A neutral Nb-on-Ga antisite defect in GaNb3Ru4 in R-3m (32-atom supercell, referenced to the pure elements) was studied in DFT-PBEsol, where its E_form equals 1.42 eV. Within DFT-r2SCAN, a neutral Ag self-interstitial in Ag3RbSe2 in P-3m1 (36-atom supercell, referenced to the pure elements) is found to have an E_form of 1.52 eV. Within PET-OMAD-S (machine-learned potential), a neutral Au interstitial in trigonal BaSi2 in P-3m1 (27-atom cell, Ba-rich) is found to have an E_form of 1.37 eV. Within BEEF-vdW, a neutral Ge-on-Sc antisite defect in GeNbSc in I4/mmm (30-atom supercell, referenced to the pure elements) (remark: doubtful: it includes the strain energy of another functional's geometry) is found to have an E_form of 2.40 eV.